Formula & System & Functional & Remark & Result \\
\hline
amorphous InGaZnO_x (In/Ga/Zn molar ratio 2/3/1) & O atom (bonded to 1 In, 1 Ga and 1 Zn; 3.01 Å from the defect) at an O vacancy with one H 3.9 Å away (charge -1; as H on metal; the missing O was bonded to 1 In, 2 Ga and 1 Zn; the metals nearest to the vacant site are Zn at 1.5 Å, Ga at 1.8 Å, Ga at 2.1 Å, Zn at 2.6 Å and In at 3.6 Å) & LAK on r2SCAN geometries & such values missed their lab check; a learned potential made the glass; metals trap two of the electrons, and in HSE06 such forms are almost never as stable as charge +1; the sign means little, as η is near 1 & ¹⁷O quadrupole coupling constant (C_Q) 4.12 MHz \\
amorphous InGaZnO_x (In/Ga/Zn molar ratio 1/3/6) & O atom (bonded to 1 Ga and 2 Zn at 1.83 to 1.96 Å), melt-quench model no. 6, without defects & LAK on r2SCAN geometries & such values missed their lab check; a learned potential made the glass & ¹⁷O quadrupole coupling constant (C_Q) 3.13 MHz \\
amorphous Ga-Zn oxide (Ga:Zn = 2:1) & O atom (of a hydroxyl; neighbours Ga at 2.03 Å (which has 5 O), Ga at 2.04 Å (5 O), Zn at 2.11 Å (4 O); H at 0.975 Å; 0.97 Å from the defect) at an O vacancy holding two H (charge +2; as one H on metal and a hydroxyl; the missing O was bonded to 2 Ga and 1 Zn; nearest metals Zn at 1.7 Å, Ga at 1.8 Å, Ga at 3.1 Å, Ga at 3.3 Å and Ga at 3.3 Å) & LAK on r2SCAN geometries & such values missed their lab check; a learned potential made the glass; includes a lasting rearrangement of the glass & ¹⁷O quadrupole coupling constant (C_Q) -5.15 MHz; EFG tensor asymmetry 0.43 \\
non-crystalline Ga-Zn oxide of metal composition Ga:Zn = 1:2 & O atom (bonded to 4 Zn; 3.81 Å from the defect) at an O vacancy holding two H (charge +2; as one H on metal and a hydroxyl; the missing O was bonded to 4 Zn; nearest metals Zn at 1.8 Å, Zn at 1.9 Å, Zn at 2.1 Å, Zn at 2.4 Å and Zn at 3.4 Å) & DFT-r2SCAN & such values missed their lab check; a learned potential made the glass & ¹⁷O quadrupole coupling constant (C_Q) -1.24 MHz; EFG tensor asymmetry 0.70 \\
amorphous Ga-Zn oxide (Ga:Zn = 1:1) & O atom (bonded to 1 Ga and 2 Zn; 2.79 Å from the defect) at an O vacancy holding one H (charge -1; as H on metal; the missing O was bonded to 2 Ga and 2 Zn; nearest metals Ga at 1.7 Å, Zn at 2.1 Å, Ga at 2.3 Å, Zn at 2.4 Å and Zn at 2.8 Å) & DFT-r2SCAN & such values missed their lab check; a learned potential made the glass; it may ionize in a larger cell; metals trap two of the electrons & ¹⁷O quadrupole coupling constant (C_Q) 5.06 MHz; EFG tensor asymmetry 0.56 \\
amorphous In-Ga oxide (In:Ga = 1:5) & O atom (bonded to 1 In and 3 Ga; to 3 Ga without the defect; 3.41 Å from the defect) at an O vacancy (charge +2; the missing O was bonded to 2 In and 2 Ga; nearest metals Ga at 1.7 Å, Ga at 2.2 Å, In at 2.5 Å, In at 2.9 Å and Ga at 3.1 Å) & LAK on r2SCAN geometries & such values missed their lab check; a learned potential made the glass; includes a lasting rearrangement of the glass & ¹⁷O quadrupole coupling constant (C_Q) 2.89 MHz \\
amorphous In-Ga-Zn oxide (In:Ga:Zn = 2:1:2) & O atom (bonded to 1 In, 1 Ga and 2 Zn; 3.77 Å from the defect) at interstitial H (charge -1; as a hydroxyl; nearest metals In at 2.6 Å, In at 2.6 Å, Zn at 2.8 Å, In at 2.9 Å and Zn at 3.1 Å) & DFT-r2SCAN & such values missed their lab check; a learned potential made the glass; it may ionize in a larger cell; metals trap two of the electrons, and in HSE06 such forms are almost never as stable as charge +1 & ¹⁷O quadrupole coupling constant (C_Q) 2.48 MHz; EFG tensor asymmetry 0.15 \\
amorphous Ga2O3 & O atom (bonded to 2 Ga; to 3 Ga without the defect; 3.00 Å from the defect) at an O vacancy holding two H (charge +2; as one H on metal and a hydroxyl; the missing O was bonded to 3 Ga; nearest metals Ga at 1.8 Å, Ga at 1.9 Å, Ga at 2.3 Å, Ga at 3.0 Å and Ga at 3.7 Å) & HSE06 on r2SCAN geometries & such values missed their lab check; a learned potential made the glass & ¹⁷O quadrupole coupling constant (C_Q) 4.71 MHz \\
amorphous In-Ga oxide (In:Ga = 1:1) & O atom (bonded to 2 In and 1 Ga; 2.61 Å from the defect) at interstitial H (charge -1; as H on metal; nearest metals Ga at 1.5 Å, In at 2.0 Å, In at 2.8 Å, Ga at 3.1 Å and In at 3.5 Å) & HSE06 on r2SCAN geometries & such values missed their lab check; a learned potential made the glass; usually not the lowest form at this charge & ¹⁷O quadrupole coupling constant (C_Q) 4.64 MHz \\
amorphous In-Ga-Zn oxide (In:Ga:Zn = 4:1:1) & O atom (neighbours Ga at 1.83 Å (which has 4 O), Zn at 1.95 Å (4 O), In at 2.08 Å (6 O); 1.52 Å from the defect) at an O vacancy (charge +2; the missing O was bonded to 2 In and 1 Ga; nearest metals Ga at 2.2 Å, In at 2.3 Å, In at 2.4 Å, Zn at 3.0 Å and In at 3.0 Å) & DFT-r2SCAN & such values missed their lab check; a learned potential made the glass; includes a lasting rearrangement of the glass & ¹⁷O quadrupole coupling constant (C_Q) 4.63 MHz; EFG tensor asymmetry 0.33 \\
amorphous In-Ga-Zn oxide (In:Ga:Zn = 3:1:2) & O atom (bonded to 2 In and 1 Ga; 2.62 Å from the defect) at an O vacancy holding two H (charge 0; as two H on metals; the missing O was bonded to 4 In; nearest metals In at 2.1 Å, In at 2.2 Å, In at 2.5 Å, In at 2.5 Å and Ga at 3.6 Å) & HSE06 on r2SCAN geometries & such values missed their lab check; a learned potential made the glass & ¹⁷O quadrupole coupling constant (C_Q) 5.34 MHz \\
non-crystalline In-Zn oxide of metal composition In:Zn = 1:2 & O atom (bonded to 2 In and 2 Zn; 3.61 Å from the defect) at an O vacancy holding two H (charge +2; as one H on metal and a hydroxyl; the missing O was bonded to 2 In and 2 Zn; nearest metals In at 2.1 Å, Zn at 2.1 Å, Zn at 2.4 Å, In at 2.8 Å and Zn at 3.0 Å) & DFT-r2SCAN & such values missed their lab check; a learned potential made the glass & ¹⁷O quadrupole coupling constant (C_Q) -2.28 MHz; EFG tensor asymmetry 0.72 \\
amorphous In-Ga oxide (In:Ga = 1:2) & O atom (bonded to 4 In; 2.41 Å from the defect) at interstitial H (charge -1; as H on metal; nearest metals Ga at 1.8 Å, In at 2.0 Å, In at 2.7 Å, Ga at 3.2 Å and In at 3.4 Å) & DFT-r2SCAN & such values missed their lab check; a learned potential made the glass; usually not the lowest form at this charge; the sign means little, as η is near 1 & ¹⁷O quadrupole coupling constant (C_Q) -2.24 MHz; EFG tensor asymmetry 0.96 \\
amorphous In-Ga-Zn oxide (In:Ga:Zn = 1:2:1) & O atom (bonded to 1 In and 3 Ga at 2.03 to 2.15 Å), defect-free, quenched sample 7 & r2SCAN with semicore states & such values missed their lab check; a learned potential made the glass & ¹⁷O quadrupole coupling constant (C_Q) 2.38 MHz \\
amorphous In-Ga-Zn oxide (In:Ga:Zn = 3:2:1) & O atom (bonded to 1 In, 1 Ga and 1 Zn; 2.88 Å from the defect) at interstitial H (charge +1; as a hydroxyl; nearest metals Ga at 2.5 Å, In at 2.7 Å, Zn at 2.8 Å, Ga at 3.1 Å and In at 3.1 Å) & HSE06 on r2SCAN geometries & such values missed their lab check; a learned potential made the glass; includes a lasting rearrangement of the glass & ¹⁷O quadrupole coupling constant (C_Q) 4.67 MHz \\
amorphous InGaZnO_x (In/Ga/Zn molar ratio 3/1/1) & O atom (bonded to 1 In and 2 Ga; 2.55 Å from the defect) at interstitial H (charge -1; as H on metal; nearest metals In at 1.9 Å, In at 1.9 Å, Ga at 3.2 Å, Ga at 3.3 Å and Ga at 3.3 Å) & DFT-r2SCAN & such values missed their lab check; a learned potential made the glass; usually not the lowest form at this charge & ¹⁷O quadrupole coupling constant (C_Q) 3.81 MHz; EFG tensor asymmetry 0.43 \\
non-crystalline In-Ga oxide of metal composition In:Ga = 2:1 & O atom (bonded to 4 In; to 4 In and 1 Ga without the defect; 2.70 Å from the defect) at an O vacancy holding one H (charge +1; as H on metal; the missing O was bonded to 1 In and 2 Ga; nearest metals Ga at 1.9 Å, Ga at 2.5 Å, In at 2.6 Å, In at 2.9 Å and Ga at 3.6 Å) & DFT-r2SCAN & such values missed their lab check; a learned potential made the glass & ¹⁷O quadrupole coupling constant (C_Q) 2.23 MHz; EFG tensor asymmetry 0.44 \\
amorphous InGaZnO_x (In/Ga/Zn molar ratio 1/4/1) & O atom (bonded to 2 In and 1 Ga at 1.83 to 2.14 Å), melt-quench model no. 7, without defects & r2SCAN with semicore states & such values missed their lab check; a learned potential made the glass & ¹⁷O quadrupole coupling constant (C_Q) 5.50 MHz \\
non-crystalline In-Zn oxide of metal composition In:Zn = 1:3 & O atom (bonded to 2 In and 2 Zn; 3.24 Å from the defect) at an O vacancy holding one H (charge -1; as H on metal; the missing O was bonded to 3 In and 1 Zn; nearest metals Zn at 1.8 Å, In at 1.9 Å, Zn at 2.0 Å, In at 2.8 Å and In at 3.7 Å) & LAK on r2SCAN geometries & such values missed their lab check; a learned potential made the glass; it may ionize in a larger cell; metals trap two of the electrons, and in HSE06 such forms are almost never as stable as charge +1; includes a lasting rearrangement of the glass & ¹⁷O quadrupole coupling constant (C_Q) 1.92 MHz \\
amorphous InGaZnO_x (In/Ga/Zn molar ratio 2/1/3) & O atom (bonded to 2 In and 2 Zn; 3.12 Å from the defect) at an O vacancy (charge 0; the missing O was bonded to 3 In and 1 Zn; nearest metals In at 1.7 Å, Zn at 1.9 Å, In at 2.5 Å, In at 2.6 Å and In at 3.2 Å) & LAK on r2SCAN geometries & such values missed their lab check; a learned potential made the glass; includes a lasting rearrangement of the glass & ¹⁷O quadrupole coupling constant (C_Q) -1.10 MHz \\
non-crystalline Ga-Zn oxide of metal composition Ga:Zn = 1:5 & O atom (bonded to 1 Ga and 2 Zn; to 1 Ga and 3 Zn without the defect; 2.81 Å from the defect) at an O vacancy holding one H (charge +1; as H on metal; the missing O was bonded to 1 Ga and 2 Zn; nearest metals Zn at 1.7 Å, Zn at 1.8 Å, Ga at 2.9 Å, Zn at 3.0 Å and Zn at 3.5 Å) & LAK on r2SCAN geometries & such values missed their lab check; a learned potential made the glass & ¹⁷O quadrupole coupling constant (C_Q) 5.20 MHz \\
amorphous InGaZnO_x (In/Ga/Zn molar ratio 10/1/1) & O atom (bonded to 4 In at 2.07 to 2.27 Å), melt-quench model no. 7, without defects & LAK on r2SCAN geometries & such values missed their lab check; a learned potential made the glass & ¹⁷O quadrupole coupling constant (C_Q) 2.02 MHz \\
amorphous InGaZnO4 (cooled at 3 K/ps) & O atom (bonded to 2 In and 1 Zn; 1.54 Å from the defect) at interstitial H (charge +1; as a hydroxyl; nearest metals Ga at 2.2 Å, Zn at 2.4 Å, Zn at 2.4 Å, Zn at 2.5 Å and In at 2.7 Å) & LAK on r2SCAN geometries & such values missed their lab check; a learned potential made the glass & ¹⁷O quadrupole coupling constant (C_Q) 3.81 MHz \\
non-crystalline In-Zn oxide of metal composition In:Zn = 2:1 & O atom (bonded to 4 In; 3.72 Å from the defect) at an O vacancy (charge +2; the missing O was bonded to 3 In; nearest metals In at 2.3 Å, In at 2.7 Å, In at 2.8 Å, Zn at 2.9 Å and Zn at 3.0 Å) & LAK on r2SCAN geometries & such values missed their lab check; a learned potential made the glass; includes a lasting rearrangement of the glass & ¹⁷O quadrupole coupling constant (C_Q) 2.27 MHz \\